r²SCAN predicts that monoclinic CsGa(SeO3)2 (C2/m) has an electron effective mass along b of 1.7 mₑ, an electron effective mass perpendicular to the ab plane of 10 mₑ and a me* along a of 30 mₑ. r²SCAN+U gives triclinic Na2CrCl2F2 (P-1) a NN Cr–F separation of 1.95 Å, a NN Na–F separation of 2.24 Å and a NN Cr–Cl separation of 2.46 Å. r²SCAN gives trigonal sodium actinium ruthenium hydride (NaAcRuH6) (P3m1) an energy offset between the first and second valence bands of 0.48 eV. r²SCAN gives NiSi64 (R-3m) an average Bader charge of Ni of -0.28 e and an average Bader charge of Si of 0.00 e.